DFT results

compound  space group  functional  E_form [eV/atom]
trigonal PrRhBr  P-3m1, trigonal  r²SCAN+rVV10  -1.33
tetragonal ordered BeSn0.5Si0.5P2  I-4, tetragonal  r²SCAN  -0.35